Computed values

With DFT (r2SCAN), we obtain for an In atom (bonded to 5 O at 2.05 to 2.18 Å) in amorphous InGaZnO4 (defect-free, quenched sample 1) (remark: such values missed their lab check, which had only other elements; a learned potential made the glass) a C_Q(¹¹⁵In) of 236 MHz and an EFG asymmetry parameter η of 0.75.